Calculated properties

According to DFT (r2SCAN), a (110) slab of TaPtCuZn (#216) (13.0 Å thick film) has a mean NN distance of 2.567 Å, a film thickness measured between the outermost atomic centers of 12.01 Å and a separation of the closest pair of atoms of 2.480 Å.
According to DFT (r2SCAN), the (100) surface of Ag2Al (P4/nmm) (7.1 Å film) has a mean NN distance of 2.760 Å, a film thickness measured between the outermost atomic centers of 5.594 Å and a separation of the closest pair of atoms of 2.673 Å.
According to DFT (r2SCAN), a (100) slab of In5N2PAs2 (#44) (7.8 Å thick film) has a mean NN distance of 2.302 Å, a film thickness measured between the outermost atomic centers of 7.179 Å and a separation of the closest pair of atoms of 2.082 Å.
At the hybrid DFT (HSE06) level, the (11-20) surface of Lu2Te3 (R-3) (11.0 Å film) shows a mean NN distance of 2.939 Å, a film thickness measured between the outermost atomic centers of 10.55 Å and a separation of the closest pair of atoms of 2.846 Å.
According to DFT (r2SCAN), a (001) slab of potassium hexabromoiridate(IV) (#12) (17.8 Å thick film) has a mean NN distance of 2.683 Å, a film thickness measured between the outermost atomic centers of 15.45 Å and a separation of the closest pair of atoms of 2.460 Å.
At the DFT (PBEsol) level, a thin film exposing the (001) face of sodium monophosphide (thickness ~10 Å, K replacing the outermost Na atoms) shows a mean NN distance of 2.583 Å, an out-of-plane distance between the outermost atoms of 9.908 Å and a nearest-neighbour distance from a substitution site to the rest of the slab of 3.058 Å.
According to DFT (r2SCAN), a (001) slab of Ti5Co6Ni (#71) (11.8 Å thick film) has a mean NN distance of 2.413 Å, a film thickness measured between the outermost atomic centers of 10.41 Å and a separation of the closest pair of atoms of 2.294 Å.
At the DFT (r2SCAN) level, a (010) slab of RaAg2SiSe4 (#23) (10.9 Å thick film) shows a mean NN distance of 2.503 Å, a film thickness measured between the outermost atomic centers of 10.34 Å and a separation of the closest pair of atoms of 2.274 Å.
At the DFT (r2SCAN) level, the (110) surface of La5CS4 (I4/m) (6.4 Å film) shows a mean NN distance of 2.763 Å, a film thickness measured between the outermost atomic centers of 5.188 Å and a separation of the closest pair of atoms of 2.536 Å.
According to DFT (r2SCAN), a (111) slab of Mg2Sc6N (#225) (5.2 Å thick film) has a mean NN distance of 2.393 Å, a film thickness measured between the outermost atomic centers of 2.582 Å and a separation of the closest pair of atoms of 2.176 Å.
At the hybrid DFT (HSE06) level, a (010) slab of RbAu2PSe4 (#23) (16.0 Å thick film) shows a mean NN distance of 2.457 Å, a film thickness measured between the outermost atomic centers of 15.53 Å and a separation of the closest pair of atoms of 2.224 Å.
According to DFT (PBEsol), a (11-20) slab of LaFeSi2 (#166) (7.8 Å thick film) (remark: doubtful) has a mean NN distance of 2.503 Å, a film thickness measured between the outermost atomic centers of 5.983 Å and a separation of the closest pair of atoms of 2.304 Å.
According to hybrid DFT (HSE06), the (11-20) surface of NaLi2LaP2 (P-3m1) (10.7 Å film) has a mean NN distance of 2.620 Å, a film thickness measured between the outermost atomic centers of 8.982 Å and a separation of the closest pair of atoms of 2.449 Å.
According to DFT (r2SCAN), a (010) slab of Ni2Zr2Ge3 (#63) (8.5 Å thick film) has a mean NN distance of 2.496 Å, a film thickness measured between the outermost atomic centers of 6.510 Å and a separation of the closest pair of atoms of 2.360 Å.
At the hybrid DFT (HSE06) level, a (010) slab of NaO2Br (#14) (11.3 Å thick film) shows a mean NN distance of 1.882 Å, a film thickness measured between the outermost atomic centers of 9.661 Å and a separation of the closest pair of atoms of 1.718 Å.
At the DFT (PBEsol) level, a (10-10) slab of Zr3Mn3Ge2Si (#189) (11.3 Å thick film) shows a mean NN distance of 2.543 Å, a film thickness measured between the outermost atomic centers of 10.02 Å and a separation of the closest pair of atoms of 2.381 Å.